DFT results

We ran r2SCAN+rVV10//rev-vdW-DF2 on the dissociation of adsorbed CHOH into adsorbed HCO and H on Cu(111) (remark: the same calculation in rev-vdW-DF2 missed its lab check) and found that its activation barrier from the adsorbed reactant is 0.70 eV.